With HSE06 + a hydrogenic model with r²SCAN's band mass, we obtain for Ag at the C position (Ag_C) in beta-silicon carbide (remark: less sure for a partly filled d or f shell) a (+/0) level relative to the valence band maximum of 2.19 eV and a (+/0) level's depth below the conduction band minimum of 0.04 eV.